Computed values

Within RPBE at r²SCAN's lattice, silicon incorporated on the hafnium sublattice in baddeleyite-type hafnium(IV) oxide (charge 0, C1 symmetry) is found to have an average distance between the defect Si atom and 3 neighboring O atoms of 1.690 Å.